DFT results

According to DFT-PBEsol, the neutral titanium vacancy (Vac$_{\mathrm{Ti}}$) in cubic Be$_4$TiV (F$\bar{4}$3m) (24 atoms per supercell) has a mean outward NN displacement Δr around the defect of -0.009 Å and a max. displacement of host atoms of 0.161 Å.
At the DFT-PBE level, trigonal TlGaPAs (11$\bar{2}$0) (P3m1) (10.2 Å thick film) shows an electron affinity χ of 4.20 eV.
According to DFT-PBEsol, rhombohedral ordered Na$_{0.5}$Li$_{0.5}$NbO$_3$ (R3) has a heat of formation of -2.63 eV atom⁻¹.
According to DFT-PBEsol, Be12Ti (C2/m) has a density of electronic states g(E) within roughly 0.4 eV on either side of the Fermi level of 0.212 states/eV per atom.
At the DFT-PBE level, orthorhombic CaZrO$_3$ (Pnma) shows a directionally averaged hole effective mass (harmonic mean) of 0.887 m₀.
According to DFT-PBEsol, the neutral hydrogen interstitial (H$_{\mathrm{i}}$) in α-Si$_3$N$_4$ (P31c) (28 atoms per supercell) has a max. displacement of host atoms of 0.251 Å.
According to DFT-PBEsol, CdHgZn2S4 (P3m1) (remark: without LO-TO splitting) has a highest optical phonon frequency at Γ of 333 cm⁻¹.
According to DFT-PBE, a neutral O vacancy (2-fold site) in β-Mn2V2O7 (C2/m) (33-atom cell, from the pure elements) (remark: not the ground state) has a formation enthalpy of 3.94 eV.